Simulation summary

[r²SCAN+rVV10] Rb₂MnZrSe₄ (space group Fddd, orthorhombic): band center ε_4p − E_VBM of occupied Se states = -1.81 eV
[r²SCAN] Sc₄PdAg₂Ga (space group R-3m, rhombohedral): reflectivity (450 nm) = 40 %, reflectivity (550 nm) = 41 %, reflectivity (633 nm) = 43 %, reflectivity (650 nm) = 44 %
[r²SCAN] EuAg (space group Pnma, orthorhombic): reflectivity (450 nm) = 52 %, reflectivity (550 nm) = 57 %, reflectivity (633 nm) = 62 %, reflectivity (650 nm) = 62 %
[r²SCAN+rVV10] Tl2Ba2USe6 (space group C2/m): formation energy per atom = -1.38 eV atom⁻¹
[r²SCAN] Ba₈Cu₈O₁₉ (space group P1, triclinic): N(EF) = 0.16 per eV per atom
[r²SCAN+U] Na₄FeAl₃O₈ (space group P1, triclinic): ΔE_hull = 15 meV atom⁻¹, calculated density = 2.93 g/cm³
[r²SCAN] Li2Mg2NiPtIn2 (space group P-4m2): cell volume per atom = 16.2 Å3/atom
[r²SCAN+rVV10] Rb2Cu2GeCl6 (space group C2/m): distance between the nearest copper and chlorine atoms = 2.22 Å, distance between the nearest germanium and chlorine atoms = 2.65 Å, distance between the nearest rubidium and chlorine atoms = 3.29 Å